Simulation summary

According to RPBE//r²SCAN+rVV10, the etch step *RuO + *F → RuOF(g) (the Ru is an adatom, and takes F from the terrace) on Ru(0001) with a terrace F coverage of 4.0 nm⁻² (in-plane supercell area: 1.01 nm2) (remark: not checked against measurements; a higher saddle may lie on the way; its electronic state is in doubt; the open-shell product is less sure) has an effective barrier including desorption, defined as the largest rise from any state to a later state of 3.17 eV.
At the RPBE on rescaled rev-vdW-DF2 geometries level, outward migration of atomic fluorine at the silicon-terminated (10-12) surface of TaSi2 (1.0 F atoms/nm², from the lowest-energy site at a depth of 2.15–4.3 Å to the lowest-energy site within 2.15 Å below the surface) (remark: not checked against measurements; a host atom moved far off its site; the saddle leads to a state with a displaced host atom) shows an overall activation barrier E_a (not ZPE-corrected) of 0.66 eV.
According to RPBE on rescaled rev-vdW-DF2 geometries, inward diffusion of F at the Rh(111) surface (1.8 F atoms/nm², from its most stable site on the surface to that 2.15 to 4.3 Å deep) (remark: not checked against measurements; the saddle leads to a state with a displaced host atom) has an overall activation barrier E_a (not ZPE-corrected) of 6.54 eV.
According to RPBE on rescaled rev-vdW-DF2 geometries, F diffusion into the stepped Mo(321) surface (1.8 × 10¹⁴ F atoms/cm², migration from the most favorable site no deeper than 2.15 Å to the most favorable one 2.15–4.3 Å deep) (remark: not checked against measurements; a host atom moved far off its site) has an overall activation barrier E_a (not ZPE-corrected) of 0.72 eV.
At the rev-vdW-DF2//r²SCAN+rVV10 level, the etch step (*Si)2(*SiF)Si• + XeF2(g) → (*Si)2(*SiF)SiF + XeF(g) (the dangling bond taking F from XeF2) on Si(100)-(2×1), with one F on each dimer atom (1.18 nm² cell) (remark: r2SCAN+rVV10 missed its lab check on barriers; no saddle was found; semilocal DFT tends to lower or remove radicals' barriers; the barrier from the intact adsorbed state is unknown) shows an overall reaction barrier, taken as the greatest climb from any state to a later one on the energy profile including desorption of 0.11 eV.
According to HSE06-D3(BJ)//r²SCAN+rVV10, the etch step (*O)3SiF + HF(g) + H2O(g) → (*O)2SiF2 + *OH + H2O(g) (HF breaking the Si-O back bond, with H2O as the proton's relay) on hydroxylated α-cristobalite SiO2(101) with 4.9 single silanols per nm² (in-plane supercell area: 1.63 nm2) (remark: r2SCAN+rVV10 missed its lab check on barriers; a better way to the gas may need less; a lower path may exist) has an effective barrier including desorption, defined as the largest rise from any state to a later state of 1.48 eV.
At the ωB97M-V//r²SCAN+rVV10 level, the reaction OH* + MeSO3H → O3SMe* + H2O (surface group's replacement) on hydroxylated monoclinic HfO2(-111) with 2.3 terminal and 2.3 bridging OH/nm² (1.31 nm² simulation cell) (remark: not checked against measurements; no saddle was found; the barrier from the intact adsorbed state is unknown) shows an energetic span of the reaction path, desorption included (largest rise from any state to a later one) of 1.28 eV.
At the RPBE//r²SCAN+rVV10 level, the reaction PH3(g) + Cl* → PH2* + HCl(g) (exchange with a surface group; the two bonds swap partners) at a surface Ge atom next to Si on Cl-covered Si(001)-2×1 (2.36 nm² cell) (remark: not checked against measurements; includes a rearrangement after desorption) shows an energetic span of the reaction path, desorption included (largest rise from any state to a later one) of 1.48 eV.
At the r²SCAN+rVV10 on rescaled rev-vdW-DF2 geometries level, outward diffusion of H at the Ir(100) surface (1.7 H atoms/nm², from its most stable site up to 2.15 Å deep to that on the surface) (remark: the real surface reconstructs, unlike this one) shows an overall activation barrier E_a (not ZPE-corrected) of 0.25 eV.
According to r²SCAN+rVV10, the etch step *NH2 + *NH → *N + NH3(g) (NH3 forming from NH2 and a neighbouring NH; once the site has reacted with 3 HF) on bare AlN(10-10) (0.93 nm² cell) (remark: not checked against measurements; a better way to the gas may need less; the initial surface may have a lower form) has an effective barrier including desorption, defined as the largest rise from any state to a later state of 4.93 eV.
According to RPBE on rescaled rev-vdW-DF2 geometries, inward diffusion of O at the Si-terminated NiSi2(111) surface (2.0 O atoms/nm², from its most stable site up to 2.58 Å deep to that 2.58 to 5.16 Å deep) (remark: not checked against measurements) has an overall activation barrier E_a (not ZPE-corrected) of 1.19 eV.
According to RPBE//r²SCAN+rVV10, the etch step *CuF + *F → CuF2(g) (the Cu is an adatom, and takes F from the terrace) on Cu(100) with a terrace F coverage of 1.0 nm⁻² (in-plane supercell area: 1.01 nm2) (remark: not checked against measurements; a higher saddle may lie on the way; the open-shell product is less sure) has an effective barrier including desorption, defined as the largest rise from any state to a later state of 2.19 eV.